DFT results

| crystal | space group | functional | result |
|---|---|---|---|
| Na3Ca2OsO6 | C2/m | r²SCAN | hole mass (at 4° from a) 3.3 m_e; hole mass (at 4° from the normal to the ab plane) 13 m_e; hole mass (along b) 24 m_e |
| AcAgCsBr5 | #15 | r2SCAN+rVV10 | formation energy -1.72 eV/atom |
| Ir2ErSi2 | #139 | r²SCAN | unscreened plasma energy of free electrons 4.54 eV; least unscreened plasma energy over polarisations 3.94 eV; lowest plasmon 18.51 eV; sunlight absorbed by an opaque piece 47 %; daylight through a 10 nm film 32 %; width of hyperbolic range 0.00 eV |
| Ca2Na3SbS6 | #12 | r²SCAN | mean electron effective mass 0.72 m_e |
| Zr4InGeC2 | P-6m2 | r²SCAN | formation energy -0.86 eV/atom |
| Al2Te4O11 | #14 | r²SCAN | formation energy -1.73 eV/atom |
| C17H15NO4 | P1 | r²SCAN | r2SCAN gap without the coupling 2.63 eV |
| BiAcLaN | #129 | r2SCAN+rVV10 | field gradient Vzz (La) 16.0 ×10²¹ V/m²; field gradient's asymmetry (La) 0.00; quadrupole coupling size (La) 79.5 MHz; highest NQR line (La) 17.0 MHz; field gradient Vzz (Ac) -23.6 ×10²¹ V/m²; field gradient's asymmetry (Ac) 0.00 |
| ScAcK2Te4 | #10 | r2SCAN+rVV10 | mean electron effective mass 0.77 m_e |
| LaCs3Cl6 | #15 | r2SCAN+rVV10 | electrons per atom (filled shells, Cs 5p) 6.0; band centre from the valence band top (filled shells, Cs 5p) -5.88 eV; electrons per atom (filled shells, La 5d) 1.6; electrons per atom (filled shells, La 4f) 0.2; band centre from the valence band top (filled shells, La 4f) -0.54 eV; electrons per atom (filled shells, Cl 3p) 5.6 |
| IrCoSc | #74 | r²SCAN | volume 15.2 Å³/atom |
| Ca2GeP2 | Cmc21 | r²SCAN | volume 22.5 Å³/atom |